First-principles data

* Au2BrI (P42cm): optB88-vdW average volume per atom 31.0 Å3/atom